DFT results

NiAs2O6 in P-31m by DFT-PBE → volume 10.2 Å³ per atom
HfNb5N6 (hafnium niobium nitride) in C2/m, -3.6% [100] uniaxial strain, lateral dimensions fixed by MACE-MPA-0 (machine-learned potential) → energy relative to the unstrained cell 21.73 meV/atom, uniaxial stress, positive in tension -17.99 GPa